Computed values

We ran PET-OMat-S (machine-learned potential) on the (111) surface of antifluorite Mg2Ge (Fm-3m) (11.0 Å film) and found that its surface energy per unit area is 0.56 J m⁻².
We ran SOGGA on a (100)-oriented surface of BiSO (I4/mmm, no. 139) (t_film = 7.8 Å) (remark: doubtful: it includes the strain energy of another functional's geometry) and found that its surface energy per unit area is 0.56 J m⁻².
When a (001)-oriented surface of Pu2Pt intermetallic (Pnma, no. 62) (t_film = 9.2 Å) is calculated with MACE-MPA-0 (machine-learned potential), the surface energy per unit area is 0.95 J m⁻².
When Ta4WCr intermetallic (P4/mmm, no. 123) is calculated with DFT-HSE06, the density of states within about 0.4 eV of the Fermi energy is 0.852 states/eV per atom.
When a (010)-oriented surface of beryllium copper gallium selenide (BeCuGaSe3) (Cm, no. 8) (t_film = 7.7 Å) is calculated with PBEsol+U (remark: doubtful: it includes the strain energy of another functional's geometry), the surface energy per unit area is 0.43 J m⁻².
We ran DFT-r2SCAN on Al6Rh6Si2Ge (R-3, no. 148) and found that its E_f is -0.81 eV/atom.
We ran vdW-DF2 on calcium zirconium lead oxide (Ca2ZrPbO6) (R3, no. 146) and found that its elastic tensor component C44 is 52.55 GPa, its νH is 0.291, its polycrystalline longitudinal elastic wave velocity vl is 5.835 km s⁻¹, its shear sound speed (polycrystalline) is 3.168 km s⁻¹ and its Debye temperature from elastic wave velocities is 428.6 K.
Measurements on undoped RbSb (phase not stated) find a band gap of 0.88 eV. We ran RS-DDH on a Si atom occupying a Sb lattice site (Si_Sb) (8-fold site) in rubidium antimonide (RbSb) (P2_1/c, no. 14) (substituted fraction x = 1/16) and found that its computed max. energy gap near EF is 1.039 eV, its computed HOMO-LUMO gap is 1.039 eV, its total spin magnetic moment of the cell is 1 Bohr magnetons and its max. atomic spin moment ms is 0.285 Bohr magnetons.